DFT results

At the r2SCAN meta-GGA level, BaRhSbO₆ (#163) (remark: doubtful) shows an electron band mass of 2.11 m₀.
At the HSE06 hybrid DFT level, Sr2Se3 (P-1) shows an electron band mass of 0.33 m₀.
According to DFT (PBEsol), Mg3ZnPb2S4Se2 (P1) has an electron band mass of 0.59 m₀.
At the DFT (PBEsol) level, NaCuMnSe₂ (#8) (under biaxial strain of -1.6% in the (001) plane) (remark: doubtful) shows an electron band mass of 0.21 m₀.
According to DFT (PBEsol), Cd₂TaN₃ (#12) (+1.6% strain applied along the [100] axis) (remark: doubtful) has an electron band mass of 0.68 m₀.
At the DFT-LDA level, AgGaSe2O8 (C2/m) (+3.6% uniaxial strain along [001], other dimensions held) shows an electron band mass of 0.41 m₀.
At the DFT-LDA level, C₆HF₂N₃O₆ (#5) (remark: doubtful) shows an electron band mass of 7.15 m₀.
According to r2SCAN+rVV10, AgPbSeF (#129) (under biaxial strain of +2% in the (001) plane) has an electron band mass of 0.80 m₀.
At the rev-vdW-DF2 level, MgCdPb₂O₄ (#25) shows an electron band mass of 0.77 m₀.
At the r2SCAN+D3(BJ) level, montroydite (HgO) (Pnma) (-0.75% uniaxial strain along [100]) shows an electron band mass of 1.11 m₀.
At the HSE06 hybrid DFT level, Mg₃Zn₄Se₇ (#160) shows an electron band mass of 0.16 m₀.
At the DFT-LDA level, HfAl2F8 (C2/m) (on the lattice of HfGa2F8) (remark: doubtful) shows an electron band mass of 2.37 m₀.
At the r2SCAN meta-GGA level, LiCaLuF₆ (#143) (+0.8% strain applied along the [11̄00] axis) (remark: doubtful: the differences between the cells may be largely numerical noise or rounding) shows an electron band mass of 0.58 m₀.
According to r2SCAN meta-GGA, Bi12HfO20 (I23) (+2.4% biaxial strain in the (001) plane) has an electron band mass of 0.56 m₀.
According to r2SCAN+D3(BJ), C7H5NO5 (P-1) (remark: doubtful) has an electron band mass of 3.51 m₀.
At the r2SCAN+D3(BJ)-ATM level, C₅H₅BO₄ (#14) (under biaxial strain of -2.4% in the (001) plane) shows an electron band mass of 4.51 m₀.
At the HSE06 hybrid DFT level, arsenopyrite-type IrN₂ (under biaxial strain of -0.75% in the (100) plane) shows an electron band mass of 1.51 m₀.
At the optB88-vdW level, tetragonal double perovskite Cs₂AgAuCl₆ (+0.8% strain applied along the [001] axis) shows an electron band mass of 0.30 m₀.
According to r2SCAN+rVV10, Ga2SeS (R3m) has an electron band mass of 0.40 m₀.
According to DFT (PBEsol), LiAg₃HfTe₄ (#215) has an electron band mass of 0.90 m₀.
At the DFT (PBEsol) level, Ba₃Sr₂CaO₆ (#5) (remark: doubtful) shows an electron band mass of 0.53 m₀.
At the DFT-LDA level, CuYS₂ (#115) shows an electron band mass of 0.29 m₀.
At the TASK level, CuPN2 (I-42d) (+1.6% biaxial strain in the (100) plane) shows an electron band mass of 0.39 m₀.
At the AK13 level, Cd₆MgZnS₆Se₂ (#42) (under biaxial strain of +2.4% in the (010) plane) shows an electron band mass of 0.29 m₀.
According to DFT (PBEsol), Zr3Pt2NiGe3 (P3m1) (+1% biaxial strain in the (11-20) plane, other dimensions held) (remark: doubtful) has an electron band mass of 1.13 m₀.
At the GLLB-SC level, H₂Ca₂O₃ (#164) (-1.6% strain applied along the [112̄0] axis) shows an electron band mass of 0.58 m₀.
At the DFT-LDA level, MgCd3Te4 (P-4m2) shows an electron band mass of 0.09 m₀.
According to HSE06+D3(BJ), C₁₂H₁₆NiO₂Se₈ (#2) (fixed C₁₂H₁₆NiO₂S₈ cell) has an electron band mass of 1.87 m₀.
At the r2SCAN meta-GGA level, In₄GaB₂N₇ (#44) shows an electron band mass of 0.14 m₀.
According to HSE06 hybrid DFT, Mg₃Zn₃Se₅Te (#156) has an electron band mass of 0.17 m₀.
At the r2SCAN+rVV10+SOC level, C10H10Cl4N2Pt (C2/m) (at 1.5 GPa) shows an electron band mass of 2.33 m₀.
According to rVV10, C₂H₇N₃O₂ (#2) (P = 4 GPa) has an electron band mass of 2.92 m₀.